Calculated properties

Calculations on adsorbed BH on the (100) surface of rhodium (in-plane cell area 1.16 nm²) with rev-vdW-DF2 yield a work function of the adsorbate-covered surface at 7.7 per nm² of 5.56 eV, a mean Bader charge per adsorbate at 7.7 per nm² of 0.13 e, a work function of the adsorbate-covered surface at 10.3 per nm² of 5.72 eV, a mean Bader charge per adsorbate at 10.3 per nm² of 0.16 e, a work function of the adsorbate-covered surface at 13.8 per nm² of 6.11 eV and a mean Bader charge per adsorbate at 13.8 per nm² of 0.18 e.